DFT results

According to ωB97M-V/SMD//B3LYP-D4 with 12 explicit outer waters, the reduction half-reaction [WO₂F₂(H₂O)₂] + H⁺ + e⁻ ⇌ [WOF₂(OH)(H₂O)₂] in aqueous solution (remark: the method's mean absolute error on like measurements is 0.19 V) has a standard electrode potential vs SHE of -0.39 V. According to PBE0-D3(BJ)/SMD//B3LYP-D4 with 12 explicit outer waters, the aqueous half-reaction [Cu(C₃H₅O₃)(H₂O)₄]⁺ + e⁻ → [Cu(C₃H₅O₃)(H₂O)₂] + 2 H₂O (ligand, in any protonation state: L-lactate) (remark: the method's mean absolute error on like measurements is 0.19 V) has a standard electrode potential vs SHE of 0.32 V. According to ωB97M-V/C-PCM//B3LYP-D4 with no outer waters and a literature proton hydration energy, the reduction half-reaction [GeF(OH)₃(H₂O)] + 2 e⁻ ⇌ [GeOF(OH)]²⁻ + 2 H₂O in aqueous solution (remark: the same calculation in ωB97M-V/SMD missed its lab check) has a standard electrode potential vs SHE of -1.26 V. At the PBE0-D3(BJ)/SMD//B3LYP-D4 with no outer waters and a literature proton hydration energy level, the redox pair [CuF₂(H₂O)₄]⁺/[CuF₂(H₂O)₄]⁰ (aqueous, n = 1) (remark: the same calculation in ωB97M-V/SMD missed its lab check; the method's mean absolute error on like measurements is 0.38 V) shows a standard electrode potential vs SHE of 2.66 V. At the PBE0-D3(BJ)/SMD//B3LYP-D4 with no outer waters level, the reduction half-reaction of [AsO₂(HPO₄)(OH)]²⁻ in aqueous solution, [AsO₂(HPO₄)(OH)]²⁻ + 2 H⁺ + 2 e⁻ → [As(PO₄)(OH)₂]²⁻ + H₂O (ligand, in any protonation state: phosphate) (remark: the same calculation in ωB97M-V/SMD missed its lab check; the method's mean absolute error on like measurements is 0.38 V) shows a standard electrode potential vs SHE of 0.48 V. At the ωB97M-V/SMD//B3LYP-D4 with 12 explicit outer waters level, aqueous [Cu(NH₃)₂(H₂O)₄]³⁺ + e⁻ → [Cu(NH₃)₂(H₂O)₄]²⁺ (remark: the method's mean absolute error on like measurements is 0.19 V) shows a standard electrode potential vs SHE of 2.58 V. At the r2SCAN-D4/SMD//B3LYP-D4 with no outer waters and a literature proton hydration energy level, the aqueous half-reaction [Cu(C4H4O4)(H2O)5] + e⁻ ⇌ [Cu(C4H4O4)(H2O)]⁻ + 4 H2O (ligand, in any protonation state: succinate) (remark: the same calculation in ωB97M-V/SMD missed its lab check; the method's mean absolute error on like measurements is 0.26 V) shows a standard electrode potential vs SHE of -0.10 V. At the PBE0-D3(BJ)/SMD//B3LYP-D4 with no outer waters and a literature proton hydration energy level, the aqueous half-reaction [VO2F(OH)]⁻ + H2O + e⁻ ⇌ [VOF(OH)3]²⁻ (remark: the same calculation in ωB97M-V/SMD missed its lab check; the method's mean absolute error on like measurements is 0.38 V) shows a standard electrode potential vs SHE of -0.58 V. At the r2SCAN-D4/SMD//B3LYP-D4 with 12 explicit outer waters level, the 0/−1 couple [WO₂F₂(H₂O)₂]/[WOF₂(OH)₂]⁻ in water, with H₂O released (remark: the method's mean absolute error on like measurements is 0.30 V) shows a standard electrode potential vs SHE of -0.99 V. At the ωB97M-V/SMD//B3LYP-D4 with no outer waters level, the aqueous half-reaction [VF5(OH)]⁻ + H⁺ + e⁻ ⇌ [VF5(H2O)]⁻ (remark: this method missed its lab check; the method's mean absolute error on like measurements is 0.49 V) shows a standard electrode potential vs SHE of 2.12 V. According to ωB97M-V/SMD//B3LYP-D4 with 12 explicit outer waters, the half-reaction [Sn(C₆H₅O₇)(OH)₂(H₂O)]⁻(aq) + 2 H⁺(aq) + 2 e⁻ → [Sn(C₆H₅O₇)(H₂O)]⁻(aq) + 2 H₂O (ligand, in any protonation state: citrate) (remark: the method's mean absolute error on like measurements is 0.19 V) has a standard electrode potential vs SHE of 0.05 V. At the LC-ωPBE-D3(BJ)/SMD//B3LYP-D4 with no outer waters and a literature proton hydration energy level, the one-electron reduction of aqueous [Cu(C₄H₄O₅)(H₂O)₅] to [Cu(C₄H₄O₅)(H₂O)₃]⁻ and 2 H₂O (ligand, in any protonation state: L-malate) (remark: the same calculation in ωB97M-V/SMD missed its lab check; the method's mean absolute error on like measurements is 0.44 V) shows a standard electrode potential vs SHE of 0.35 V.